DFT results

Nd₄Zn₃Al [Im3̄m, No. 229]
functional: r2SCAN meta-GGA
formation energy: -0.34 eV per atom

NiAl₂Cl₈ [C2/m, No. 12]
functional: r²SCAN+rVV10
remark: the magnetic order is undecided
magnetic moment: 0.00 μB per atom

Ti₂F₇ [I4/mmm, No. 139]
functional: r²SCAN+U
volume: 13.3 Å³ per atom

CsKF₂ [Fd3̄m, No. 227]
functional: r²SCAN+rVV10
magnetic moment: 0.00 μB per atom

Ti₂ZnN [Cmcm, No. 63]
functional: r2SCAN meta-GGA
energy above competing phases: -12 meV/atom

Y₂BrCl₂ [C2/m, No. 12]
functional: r²SCAN+rVV10
formation energy: -2.08 eV per atom

Rb₂BeCo₂O₄ [P4₂/nnm, No. 134]
functional: r2SCAN meta-GGA
density: 4.47 g/cm³
cohesive energy: 4.49 eV/atom

TiCuSn [P6₃mc, No. 186]
functional: DFT (PBE)
formation energy: -0.22 eV per atom